Simulation summary

Nb2Ti3CN4 (R-3m) by r2SCAN meta-GGA → modulus of rigidity 191 GPa, E 473 GPa
In2SbTe (R-3m) by r2SCAN meta-GGA → modulus of rigidity 27 GPa, E 70 GPa